DFT results

Compound & Theory & Remark & E_ads at the step foot (vs. free atom, negative = bound) [eV] \\
\hline
a single Zn adatom at a B step (with a triangular microfacet) of Zn(0001) & DFT (PBEsol) & the same calculation in r2SCAN+rVV10 missed its lab check on metal adatoms & -1.226 \\